Task: estimate the MACE-MPA-0 (machine-learned potential) result for Zn substituting for Ge in NbGe2 in P3212 (1 in 18).
Answer: substitution energy 0.53 eV

Task: estimate the HSE result for Nb at the Si position (Nb_{Si}) in stannite Cu₂ZnSiTe₄ (site fraction 1/4).
Answer: substitution energy 0.39 eV

Task: estimate the HSE result for Cd at the Al position (Cd_{Al}) in monoclinic Sr₃Ga₂Al₂ in C2/m (site fraction 1/8).
Answer: substitution energy 0.32 eV

Task: estimate the HSE result for P at the B position (P_{B}) in tetragonal Ta₂FeB₂ in P4/mbm (site fraction 1/12).
Answer: substitution energy 0.45 eV

Q: What does HSE give for Pd substituting for Ga in Mo2GaC MAX phase in P63/mmc (1 in 8)?
A: The substitution energy is 0.23 eV.

Task: estimate the GGA-PBEsol result for Cl at the Se position (Cl_{Se}) (next to 6 Pb) in monoclinic Pb₄SnS₃Se₂ in Cm (site fraction 1/6).
Answer: substitution energy -0.34 eV

Task: estimate the GGA-PBEsol result for Sn substituting for Mg in MgRhSb in F-43m (1 in 8).
Answer: substitution energy 0.15 eV

Q: What does r²SCAN give for Zn substituting for Al in Ta3Al2C in P4132 (1 in 8)?
A: The substitution energy is 0.26 eV.

Task: estimate the SG4 result for Sb substituting for Ru in RuB in P-6m2 (1 in 18) (remark: doubtful: it includes the strain energy of another functional's geometry).
Answer: substitution energy 4.78 eV

Task: estimate the HSE result for Ca at the Na position (Ca_{Na}) in cubic NaLaOsH₆ in F4̄3m (site fraction 1/8) (remark: doubtful: it includes the strain energy of another functional's geometry).
Answer: substitution energy 0.17 eV

Q: What does GGA-PBEsol give for Ga at the Au position (Ga_{Au}) in tetragonal CaPd₂Au₄ in I4/mmm (site fraction 1/16)?
A: The substitution energy is -0.60 eV.

Task: estimate the HSE result for Sb at the Au position (Sb_{Au}) in monoclinic TiAu₄ in C2/m (site fraction 1/24).
Answer: substitution energy 1.48 eV